monoclinic PdS2 (C2/c)
functional: r2SCAN meta-GGA
lattice thermal conductivity along a at 300 K by the Boltzmann equation in r2SCAN: 22.25 W/(m K)
lattice thermal conductivity along b at 300 K by the Boltzmann equation in r2SCAN: 9.69 W/(m K)
lattice thermal conductivity along c at 300 K by the Boltzmann equation in r2SCAN: 27.41 W/(m K)
free path beyond which half of the heat is carried at 300 K by the Boltzmann equation in r2SCAN: 74.8 nm
mean lattice thermal conductivity with one isotope of each element at 300 K by the Boltzmann equation in r2SCAN: 20.65 W/(m K)
share of the heat-carrying phonons' scattering that is by four-phonon collisions at 300 K by the Boltzmann equation in r2SCAN: 6.2 %